Simulation summary

Calculations on low-density amorphous InGaZnO4 (5.53 g/cm³) with one O atom replaced by N with HSE06 (relaxed in HSE06) (remark: a learned potential made the glass; not checked against measurements, and a related check on crystals missed) yield a standard deviation over sites of the effective correlation energy U of 0.72 eV.
With HISS, we obtain for nitrogen substituting for oxygen in amorphous indium gallium zinc oxide (In:Ga:Zn = 1:3:2) (remark: a learned potential made the glass; not checked against measurements, and a related check on crystals missed; a single hole may be bound too weakly) a standard deviation over sites of the effective correlation energy U of 0.84 eV.
Calculations on nitrogen substituting for oxygen in amorphous indium gallium zinc oxide (In:Ga:Zn = 2:3:1) with hybrid DFT (HSE06) (remark: a learned potential made the glass; not checked against measurements, and a related check on crystals missed; a single hole may be bound too weakly) yield a standard deviation over sites of the effective correlation energy U of 0.62 eV.